Task: estimate the HSE12s result for a sheet of TiSe2 in P63/mmc (3 layers).
Answer: density of electronic states g(E) within roughly 0.2 eV on either side of the Fermi level 0.124 states/eV per atom

Q: What does DFT (PBEsol) give for a (11-20) slab of CsReCl6 in R-3 (film thickness 14.0 Å)?
A: The density of electronic states g(E) within roughly 0.2 eV on either side of the Fermi level is 0.662 states/eV per atom, the spin polarization P close to the Fermi level is 99.99 % and the maximum site-projected spin moment is 1.268 Bohr magnetons.

Task: estimate the DFT (PBEsol) result for a (110) slab of HfNb2CN2 in I4mm (film thickness 8.9 Å).
Answer: density of electronic states g(E) within roughly 0.2 eV on either side of the Fermi level 0.415 states/eV per atom

Task: estimate the DFT (PBEsol) result for a (100) slab of WTaAs3 in C2/m (film thickness 16.6 Å).
Answer: density of electronic states g(E) within roughly 0.2 eV on either side of the Fermi level 0.516 states/eV per atom